gas-phase reaction SiCl3(CH2CH2CH3) + SiH3OSiOSiH3 → SiCl(OSiH3)2(SiCl2(CH2CH2CH3)), second reactant: a molecular model of a twofold Si, which is a silylene; surface modeled: silica by PW6B95-D3(BJ)//ωB97X-D3(BJ) (remark: not checked against measurements) → singlet TS enthalpy relative to isolated reactants (T = 298 K) 42.3 kJ mol⁻¹
gas-phase reaction InMe2(OtBu) → InMe2(OH) + Me2C=CH2 by r2SCAN-D4//PBE0-D3(BJ) (remark: not checked against measurements) → enthalpy of activation at 298 K (one step) 231.6 kJ mol⁻¹
gas-phase reaction MoOCl4 + HOSiH2OSiH2OH → MoO(OSiH2OSiH2OH)Cl3 + HCl, path: proton relay through the neighboring OH; second reactant: a molecular model of a pair of neighbouring silanols; surface modeled: silica by PW6B95-D3(BJ)//ωB97X-D3(BJ) (remark: not checked against measurements; the direct proton transfer may be lower) → singlet TS enthalpy relative to isolated reactants (T = 298 K) 2.0 kJ mol⁻¹
the gas-phase reaction POCl3 + NH3 → POCl2(NH2) + HCl by r2SCAN-D4//PBE0-D3(BJ) (remark: not checked against measurements; the barrier from the reactants' complex may be much higher) → one-step activation enthalpy at 298 K relative to the separated reactants 89.5 kJ mol⁻¹